Simulation summary

According to optB88-vdW, the (10-10) surface plane of Mg4IrRh3 (R-3m, #166) (t_film = 3.8 Å) has an average DOS within approximately ±0.2 eV of the Fermi level of 0.972 states/eV per atom.

At the MACE-MPA-0+D3(BJ) (machine-learned potential) level, LaGaAl2O6 (P-1, #2) shows a formation energy of -3.0 eV atom⁻¹.

At the r²SCAN level, Cu substituting for Co in C15 TiCo2 (Fd-3m) (1 in 16) shows a ΔE_sub of 0.4 eV.

According to LDA, the (010) surface plane of Cr4N (Fdd2, #43) (t_film = 9.2 Å) has an average DOS within approximately ±0.2 eV of the Fermi level of 1.051 states/eV per atom.

At the r2SCAN+D3(BJ)-ATM+SOC level, SrPtCuAl5 (Imm2, #44) shows an average DOS within approximately ±0.2 eV of the Fermi level of 0.257 states/eV per atom.

According to r²SCAN, ScZnIn (P31m, #157) has a lattice parameter a of 7.630 angstrom and a unit-cell edge length c of 3.513 angstrom.

According to GFN1-xTB (tight binding), a substitutional Co impurity (CoSi) in Si (Ia-3, #206) (1-in-64 replacement) has a calculated ε(lowest unoccupied) − ε(highest occupied) of 0.000 eV.

According to r2SCAN+SOC, W replacing Ta (WTa) in Ta2CoAl3 (R-3m, #166) (1-in-8 replacement) has an average DOS within approximately ±0.4 eV of the Fermi level of 0.664 states/eV per atom.

At the HSE06 level, Y2Ni2Se (R-3m, #166) shows a net spin moment of 0.1 Bohr magnetons per atom.

According to PBEsol+U, a neutral Cd interstitial in Cd5ZnS2Te4 (P3m1) (48-atom cell) has a calculated ε(lowest unoccupied) − ε(highest occupied) of 0.000 eV.

At the HSE06 level, the (10-10) surface plane of Ta2C (P-31m, #162) (t_film = 17.1 Å) shows an electron work function of 3.4 eV.

At the mBEEF level, the (010) surface plane of Ga3BNAs3 (Cm, #8) (t_film = 9.1 Å) (remark: doubtful: it includes the strain energy of another functional's geometry) shows a γ_surf of 0.2 J/m2.